Computed values

Compound; Space group; Case; Theory; Remark; Smallest-magnitude principal value of the ¹⁷O hyperfine tensor [MHz]; ¹⁷O HFC principal value A_ii (second largest in magnitude) [MHz]; ¹⁷O A-tensor eigenvalue of largest magnitude [MHz]; Core contribution to the ¹⁷O Fermi contact term [MHz]
HfO2; #29; La_Hf–Zr_Hf, charge 0, spin 1/2, about C1 symmetry, nucleus: O with 1 O at 2.08 Å and 4 Hf at 2.19 to 2.32 Å, 2.08 Å from the atom with the most spin; HSE06 hybrid DFT; "a lower, rearranged state exists; the electron may be partly the host's own"; -6.10; -6.50; -200; 55.3